DFT results

HSE06 predicts that O<sub>i</sub> in corundum (aluminum(III) oxide) (charge -1, spin 1/2, about C2 symmetry, nucleus: Al with 6 O at 1.84 to 2.06 Å, 1.84 Å from the atom with the most spin, mean of 2 alike) (remark: this charge is never the stable one; the isotropic part lacks core polarization) has a ²⁷Al isotropic hyperfine coupling constant of -12.8 MHz and a ²⁷Al anisotropic hyperfine constant b (A∥ = a + 2b) of 0.76 MHz.
HSE06 gives O<sub>N</sub>-H<sub>i</sub> in 2H-aluminium nitride (charge +1, spin 1/2, about Cs symmetry, nucleus: Al with 3 N at 1.87 to 1.89 Å, 1 H at 1.96 Å and 1 O at 1.98 Å, 1.96 Å from the atom with the most spin, mean of 2 alike) (remark: this charge is never the stable one; the isotropic part lacks core polarization) a ²⁷Al isotropic hyperfine coupling constant of -27.2 MHz and a ²⁷Al anisotropic hyperfine constant b (A∥ = a + 2b) of 2.06 MHz.